Computed values

## InGaZnO4 [P2/m, No. 10], complex of an Al substitutional on Ga and an O-site vacancy, Ga and Zn ordered in rows, charge +2, on the O site with 1 Ga at 1.94 Å and 3 In at 2.21 to 2.23 Å, atom: O with 1 Al at 1.73 Å and 2 Zn at 1.99 Å, 1.7 Å from the defect
HSE06 ΔSCF on r2SCAN geometries results
remark: such values missed their lab check
O 1s core-level shift relative to the same site in the perfect crystal: 0.41 eV
ΔEB(O 1s) relative to the perfect-crystal O site average: 0.47 eV